DFT results

r2SCAN+rVV10 gives SrTiP2O8 (space group C2/c) an E_f of -3.00 eV atom⁻¹.